Computed values

Q: What does PET-OMat-S (machine-learned potential) give for the (010) face of AlPt3Fe2 (Cmmm, orthorhombic) (thickness t = 5.8 Å)?
A: The surface energy is 1.8 J/m2.